Within TASK on r2SCAN geometries, GaAlAs2 (P-4m2) with C on 12.5% of the Al sites (1.4×10²¹ cm⁻³) (ordered alloy, periodic array of neutral dopants, at the undoped r2SCAN lattice, no spin-orbit coupling) (remark: not checked against measurements) is found to have a proportion of the CBM wavefunction residing on C of 2.9 % and a difference in conduction band edge energy between spin channels (minority minus majority) of 0.050 eV.